DFT results

Crystal  Space group  Method  Result
Pd8Sb2Te  C2/m  DFT-r2SCAN  mean Bader charge (Pd) -0.19 e; mean Bader charge (Sb) 0.62 e; mean Bader charge (Te) 0.28 e
Bi2MoO6  I-42m  DFT-r2SCAN  mean Bader charge (Bi) 2.03 e; mean Bader charge (Mo) 2.72 e; mean Bader charge (O) -1.13 e
Ni2TaAl  P6_3/mmc  DFT-r2SCAN  mean Bader charge (Ni) -1.61 e; mean Bader charge (Ta) 1.31 e; mean Bader charge (Al) 1.91 e
WNiIr  Imm2  DFT-r2SCAN  mean Bader charge (W) 0.95 e; mean Bader charge (Ni) -0.10 e; mean Bader charge (Ir) -0.85 e
LaAsS  Pnma  DFT-r2SCAN  mean Bader charge (La) 1.83 e; mean Bader charge (As) -0.53 e; mean Bader charge (S) -1.30 e
TbCuIn  P-62m  DFT-r2SCAN  mean Bader charge (Tb) 1.47 e; mean Bader charge (Cu) -0.99 e; mean Bader charge (In) -0.48 e
SmRhZn  Pnma  DFT-r2SCAN  mean Bader charge (Sm) 1.45 e; mean Bader charge (Rh) -1.36 e; mean Bader charge (Zn) -0.09 e
La12Ni2Ir5  C2/m  DFT-r2SCAN  mean Bader charge (La) 1.16 e; mean Bader charge (Ni) -1.38 e; mean Bader charge (Ir) -2.24 e